First-principles data

When an unsupported (001) nanosheet comprising 6 cationic layers of m-Hf0.5Zr0.5O2 (P21/c) (Hf/Zr alternating plane by plane, after adsorption of 2 HF per side per 27 Å² cell) is calculated with r²SCAN+rVV10 (remark: not checked against measurements; sensitive to the arrangement of H), the average cation–OH bond length for OH coordinated to 2 cations on the higher-vacuum-level face is 2.11 Å and the average Bader charge of OH bonded to 2 cations on the surface with the higher vacuum level is -0.64 e.
When an unsupported (001) nanosheet comprising 6 cationic layers of m-ZrO2 (P21/c) (27 Å² surface cell, 1 NH3 added to each of the top and bottom faces) is calculated with r²SCAN+rVV10 (remark: not checked against measurements), the mean surface M–(μ_2-OH) distance is 2.18 Å and the mean net Bader charge of OH bridging 2 cations at the surface is -0.72 e.
When a freestanding nanosheet of polar Pmn2_1-phase HfO2 with (101) faces and 6 cation layers (indexed on a 3.4 × 5.1 × 3.8 Å cell, with 1 × (OH⁻ added on the positive face and H⁺ added on the negative face) per 26 Å² cell, faces named by its polarization as cut) is calculated with r²SCAN+rVV10 (remark: not checked against measurements; the film left that phase as it relaxed, and what it became depends on the search), the mean metal–OH distance for OH bonded to 2 metal atoms at the negative polar face is 2.17 Å and the mean q_Bader of OH bound to 2 cations (P− surface) is -0.67 e.